Task: estimate the r²SCAN result for Ce1 Cu2 La1 O2 S2 (space group P4mm).
Answer: Bader partial charge averaged over La sites 2.04 e, Bader partial charge averaged over Ce sites 2.02 e, Bader partial charge averaged over Cu sites 0.43 e, Bader partial charge averaged over O sites -1.32 e and Bader partial charge averaged over S sites -1.14 e

Q: What does r2SCAN + spin-orbit coupling give for open-framework Si (Si24) (space group Cmcm) (remark: The undoped crystal's own electrons and holes change the coefficient by 10 μV/K or more up to 10¹⁹ per cm³ at 900 K, and the second set's often at heavier doping and lower temperature too. Those values hang on the gap, and on giving electrons and holes the same relaxation time. r2SCAN usually makes a gap too narrow. HSE06 gives these bands a gap of 1.03 eV)?
A: The thermoelectric power of the undoped crystal parallel to the c axis at 600 K is 9 μV K⁻¹ and the thermoelectric power of the undoped crystal parallel to the c axis at 900 K is -67 μV K⁻¹.

Q: What does r²SCAN give for intermetallic Ru2PdPt3 (space group P4/mmm)?
A: The Weiss temperature is 83 K.

Task: estimate the r2SCAN + spin-orbit coupling result for Ti6MnP2 (space group P-62m).
Answer: orbital moment μ_L of Mn for spins parallel to the c axis 0.005 μB and m_L(Mn) with spins along the a direction 0.002 μB

Task: estimate the r2SCAN with HSE06 band edges result for a Ca-on-Zr antisite defect (CaZr) in calcium hafnium zirconium nitride Ca3HfZr2N6 (space group C2/m) (under the most favorable growth conditions for the defect) (remark: further charges may be stable).
Answer: defect formation energy at mid-gap 1.22 eV

Q: What does r²SCAN give for intermetallic MgAuIn2 (space group Cmcm)?
A: The abs(C_Q) for Au is 59.5 MHz and the highest NQR transition frequency for Au is 31.2 MHz.

Q: What does MS2 give for chalcopyrite CdSnP2 (space group I-42d)?
A: The formation enthalpy is -0.08 eV/atom.
As measured, it has a formation enthalpy of -89.8 kJ/mol.

Task: estimate the r²SCAN result for SrIrSiN (space group P4/nmm).
Answer: abs(C_Q) for Ir 637 MHz and highest NQR transition frequency for Ir 319 MHz